First-principles data

## the Si vacancy on Si/Zr-terminated CuAl2-type Zr2Si(101), ideal cut, lowest-energy termination
DFT-PBEsol results
remark: not checked against measurements; this ideal face wouldn't be stable in equilibrium
effective formation energy (against the bulk, stoichiometric crystal at 300 °C): 1.21 eV

## baddeleyite-type hafnium oxide, Ag_i, spin-polarized, total moment 1 μB at charge state +2 and 0 μB at charge state +1
DFT-HSE06 results
remark: other motions may carry the capture; one vibration describes it poorly; such barriers missed their lab check, and real ones can be far lower
Marcus capture barrier (electron capture at charge +2): 1.33 eV

## As-for-Si substitution at the CSL interface of tetragonal MoSi2(110) and TiN(111) (Ti-terminated), area per solute 0.71 nm², supercell with 4:9 surface cells, rotation angle 0.1°, in-plane strains in TiN of 0.9% and 0.6%
DFT-PBEsol results
remark: not checked against measurements; an idealized interface, with no sites tried inside the TiN
segregation energy from a substitutional site in bulk MoSi2 (negative if bound) (most stable site): -0.45 eV

## indium zinc oxide (amorphous, 1 In per 2 Zn), In atom (bonded to 5 O; to 6 O without the defect; 3.66 Å from the defect) at an O vacancy holding two H (charge +2; as one H on metal and a hydroxyl; the missing O was bonded to 2 In and 2 Zn; nearest metals Zn at 1.9 Å, In at 2.0 Å, In at 2.3 Å, Zn at 3.0 Å and Zn at 3.5 Å)
DFT-r2SCAN results
remark: not checked against measurements; a learned potential made the glass; without the cell's charged background, about 0.2 eV higher per unit of positive charge; with the core hole its sign may differ
initial-state In 1s binding-energy shift (relative to its element's mean in the defect-free film): 0.38 eV
initial-state In 1s binding-energy shift (relative to the same atom without the defect): 0.22 eV

## surface reaction B2_ads → 2 B_ads at the Al/Co-terminated (110) surface of CoAl
harmonic transition-state theory on RPBE//rev-vdW-DF2 results
remark: the saddle has no imaginary mode on a rigid slab
log10 of the backward rate constant in s⁻¹ (300 °C, per site at unit coverages): 3.5

## β-Si3N4(0001) with 6.0 OH and 6.0 NH per nm², (2,4-dimethylpentadienyl)(ethylcyclopentadienyl)ruthenium adsorbed, 1.50 nm² cell
r²SCAN+rVV10 results
remark: the slab has a lower form
change in the cell's dipole moment on adsorption (positive if its positive end points outward): 0.77 e Å
zero-point correction to the adsorption energy: 0.04 eV
harmonic entropy of adsorption (250 °C, 1 bar): -193 J/(mol K)

## Si(111), with one H on each top Si atom, etch step (*Si)GeHF2 + HF(g) → *SiH + GeHF3(g) (HF breaking the last Ge-Si back bond), 1.15 nm² cell
r²SCAN+rVV10 results
change in the cell's outward dipole (at the transition state, from the surface before the step): 0.04 e Å
Hirshfeld charge of the reacting Si atom (at the transition state): 0.03 e
Hirshfeld charge of the reacting Ge atom (at the transition state): 0.51 e
Hirshfeld charge of the reacting F atom (at the transition state): -0.21 e
Hirshfeld charge of the reacting H atom (at the transition state): 0.02 e
change in the cell's outward dipole (after the step, with any gaseous product gone, from the surface before the step): 0.28 e Å

## C (Fd-3m), Ca on C's site, charge -2
DFT-r2SCAN results
displacement of Ca from the lattice site: 0.00 Å

## the reaction Co(CH3NC(CH3)NCH2)* → Co* + CH3NC(CH3)NCH2* on Co(0001)
harmonic transition-state theory on r²SCAN+rVV10//rev-vdW-DF2 results
remark: the same calculation in rev-vdW-DF2 missed its lab check on barriers
log10 of the forward rate constant in s⁻¹ (200 °C): 5.0
log10 of the forward rate constant in s⁻¹ (300 °C): 6.3
log10 of the forward rate constant in s⁻¹ (400 °C): 7.2
log10 of the backward rate constant in s⁻¹ (300 °C, per site at unit coverages): 10.7

## aqueous conversion of [SiF2(OH)2(H2O)] (trigonal bipyramidal, singlet) to [SiF2(OH)2] (tetrahedral, singlet), H₂O(l) used to balance the equation
ωB97M-V/SMD//B3LYP-D4 with 12 explicit outer waters and a learned potential's vibrations results
remark: not checked against measurements; unsure by about 10 kJ/mol
standard Gibbs energy change at 25 °C: 7.0 kJ/mol

## CHCHC(O)CHCC on Rh(211)
rev-vdW-DF2 results
net Bader charge on the adsorbate: -1.05 e
work function change on adsorption (one adsorbate per 1.07 nm²): -0.29 eV
highest harmonic wavenumber of the adsorbate: 3034 cm-1

## the reaction Ti(CH3NCH2)(N(CH3)2)2(Cp)* → Ti(N(CH3)2)2(Cp)* + CH3NCH2* on Al-terminated Al3Ti(110)
RPBE//rev-vdW-DF2 results
activation barrier from the adsorbed reactant: 0.57 eV